At the Boltzmann equation in PET-OMat, on a structure that the potential relaxed and DFT didn't level, Na$_{2}$SrCdSb$_{2}$ (space group No. 26) (temperature: 300) shows a mean phonon thermal conductivity κ$_{ph}$ at 300 K from the Peierls-Boltzmann equation with a learned interatomic potential of 0.52 W/m·K, a lattice thermal conductivity along the most conductive direction at 300 K from the Boltzmann transport equation with a machine-learned potential of 0.62 W/m·K, a phonon thermal conductivity κ$_{ph}$ in the direction where it is lowest, from the Boltzmann equation with an ML potential at 300 K of 0.39 W/m·K, a lattice thermal conductivity anisotropy ratio κ$_{max}$/κ$_{min}$ at 300 K (BTE, machine-learned potential) of 1.61, an average isotopically pure lattice thermal conductivity at 300 K (BTE, machine-learning potential) of 0.52 W/m·K and a mean ratio of phonon linewidth to phonon frequency at 300 K from the Boltzmann equation with MLIP force constants of 5.0 %. According to Boltzmann equation in PET-OMat (on a structure that the potential relaxed and DFT didn't), ThNiGe (space group No. 216) (temperature: 300) has a mean phonon thermal conductivity κ$_{ph}$ at 300 K from the Peierls-Boltzmann equation with a learned interatomic potential of 2.80 W/m·K, a lattice thermal conductivity along the most conductive direction at 300 K from the Boltzmann transport equation with a machine-learned potential of 2.80 W/m·K, a phonon thermal conductivity κ$_{ph}$ in the direction where it is lowest, from the Boltzmann equation with an ML potential at 300 K of 2.80 W/m·K, a lattice thermal conductivity anisotropy ratio κ$_{max}$/κ$_{min}$ at 300 K (BTE, machine-learned potential) of 1.00, an average isotopically pure lattice thermal conductivity at 300 K (BTE, machine-learning potential) of 2.90 W/m·K and a mean ratio of phonon linewidth to phonon frequency at 300 K from the Boltzmann equation with MLIP force constants of 2.8 %. At the Boltzmann equation in PET-OMat (on a structure that the potential relaxed and DFT didn't) level, CeNiGe (space group F-43m) (temperature: 300) shows a mean phonon thermal conductivity κ$_{ph}$ at 300 K from the Peierls-Boltzmann equation with a learned interatomic potential of 1.80 W/m·K, a lattice thermal conductivity along the most conductive direction at 300 K from the Boltzmann transport equation with a machine-learned potential of 1.80 W/m·K, a phonon thermal conductivity κ$_{ph}$ in the direction where it is lowest, from the Boltzmann equation with an ML potential at 300 K of 1.80 W/m·K, a lattice thermal conductivity anisotropy ratio κ$_{max}$/κ$_{min}$ at 300 K (BTE, machine-learned potential) of 1.00, an average isotopically pure lattice thermal conductivity at 300 K (BTE, machine-learning potential) of 1.80 W/m·K and a mean ratio of phonon linewidth to phonon frequency at 300 K from the Boltzmann equation with MLIP force constants of 5.1 %. According to Boltzmann equation in PET-MAD, on a structure that the potential relaxed and DFT didn't, Na$_{2}$AgAuO$_{2}$ (space group No. 69) (temperature: 300) has a mean phonon thermal conductivity κ$_{ph}$ at 300 K from the Peierls-Boltzmann equation with a learned interatomic potential of 4.17 W/m·K, a lattice thermal conductivity along the most conductive direction at 300 K from the Boltzmann transport equation with a machine-learned potential of 4.51 W/m·K, a phonon thermal conductivity κ$_{ph}$ in the direction where it is lowest, from the Boltzmann equation with an ML potential at 300 K of 3.62 W/m·K, a lattice thermal conductivity anisotropy ratio κ$_{max}$/κ$_{min}$ at 300 K (BTE, machine-learned potential) of 1.25, an average isotopically pure lattice thermal conductivity at 300 K (BTE, machine-learning potential) of 4.18 W/m·K and a mean ratio of phonon linewidth to phonon frequency at 300 K from the Boltzmann equation with MLIP force constants of 2.1 %. At the Boltzmann equation in PET-MAD, on a structure that the potential relaxed and DFT didn't level, Li$_{2}$GeO$_{3}$ (space group No. 36) (temperature: 300) shows a mean phonon thermal conductivity κ$_{ph}$ at 300 K from the Peierls-Boltzmann equation with a learned interatomic potential of 13.15 W/m·K, a lattice thermal conductivity along the most conductive direction at 300 K from the Boltzmann transport equation with a machine-learned potential of 17.11 W/m·K, a phonon thermal conductivity κ$_{ph}$ in the direction where it is lowest, from the Boltzmann equation with an ML potential at 300 K of 9.68 W/m·K, a lattice thermal conductivity anisotropy ratio κ$_{max}$/κ$_{min}$ at 300 K (BTE, machine-learned potential) of 1.77, an average isotopically pure lattice thermal conductivity at 300 K (BTE, machine-learning potential) of 13.55 W/m·K and a mean ratio of phonon linewidth to phonon frequency at 300 K from the Boltzmann equation with MLIP force constants of 1.4 %. According to Boltzmann equation in PET-MAD, on a structure that the potential relaxed and DFT didn't, RbBiTe$_{2}$ (space group No. 166) (temperature: 300) has a mean phonon thermal conductivity κ$_{ph}$ at 300 K from the Peierls-Boltzmann equation with a learned interatomic potential of 1.26 W/m·K, a lattice thermal conductivity along the most conductive direction at 300 K from the Boltzmann transport equation with a machine-learned potential of 1.32 W/m·K, a phonon thermal conductivity κ$_{ph}$ in the direction where it is lowest, from the Boltzmann equation with an ML potential at 300 K of 1.15 W/m·K, a lattice thermal conductivity anisotropy ratio κ$_{max}$/κ$_{min}$ at 300 K (BTE, machine-learned potential) of 1.15, an average isotopically pure lattice thermal conductivity at 300 K (BTE, machine-learning potential) of 1.27 W/m·K and a mean ratio of phonon linewidth to phonon frequency at 300 K from the Boltzmann equation with MLIP force constants of 4.7 %. At the Boltzmann equation in PET-MAD (on a structure that the potential relaxed and DFT didn't) level, Pb$_{2}$RhTaO$_{6}$ (space group No. 148) (temperature: 300) shows a mean phonon thermal conductivity κ$_{ph}$ at 300 K from the Peierls-Boltzmann equation with a learned interatomic potential of 2.10 W/m·K, a lattice thermal conductivity along the most conductive direction at 300 K from the Boltzmann transport equation with a machine-learned potential of 2.30 W/m·K, a phonon thermal conductivity κ$_{ph}$ in the direction where it is lowest, from the Boltzmann equation with an ML potential at 300 K of 2.10 W/m·K, a lattice thermal conductivity anisotropy ratio κ$_{max}$/κ$_{min}$ at 300 K (BTE, machine-learned potential) of 1.13, an average isotopically pure lattice thermal conductivity at 300 K (BTE, machine-learning potential) of 2.10 W/m·K and a mean ratio of phonon linewidth to phonon frequency at 300 K from the Boltzmann equation with MLIP force constants of 5.6 %. According to Boltzmann equation in PET-MAD, on a structure that the potential relaxed and DFT didn't, LiMgScBr$_{6}$ (space group No. 163) (temperature: 300) has a mean phonon thermal conductivity κ$_{ph}$ at 300 K from the Peierls-Boltzmann equation with a learned interatomic potential of 1.27 W/m·K, a lattice thermal conductivity along the most conductive direction at 300 K from the Boltzmann transport equation with a machine-learned potential of 1.56 W/m·K, a phonon thermal conductivity κ$_{ph}$ in the direction where it is lowest, from the Boltzmann equation with an ML potential at 300 K of 1.13 W/m·K, a lattice thermal conductivity anisotropy ratio κ$_{max}$/κ$_{min}$ at 300 K (BTE, machine-learned potential) of 1.37, an average isotopically pure lattice thermal conductivity at 300 K (BTE, machine-learning potential) of 1.28 W/m·K and a mean ratio of phonon linewidth to phonon frequency at 300 K from the Boltzmann equation with MLIP force constants of 7.5 %.